{"compound": "N on O's site in amorphous In-Ga-Zn oxide (In:Ga:Zn = 4:2:3)", "system": "at an O site originally bonded to Ga at 1.85 Å, In at 2.09 Å, In at 2.14 Å, Fermi level at the conduction band minimum, against ½N2 and ½O2", "method": "DD-PBE0", "remark": "a learned potential made the glass; not checked against measurements, and a related check on crystals missed; one site in one model", "E_f (q = +1) [eV]": 6.16}
{"compound": "polar orthorhombic (Pca21) HfO2 with Ti on 6.25% of the cation sites", "system": "(111) film, 0% biaxial strain, one Hf30Ti2O64 SQS", "method": "DFT (r2SCAN)", "remark": "not checked against measurements", "average clamped static dielectric constant": 24.0, "κ along the surface normal of the film (static, fixed strain)": 23.7, "ε∞ (mean)": 4.84, "εaa(0) at fixed strain, a being the long axis": 20.9, "static relative permittivity εr along the b axis at constant strain": 26.3, "clamped static relative permittivity along the polar axis c": 24.9}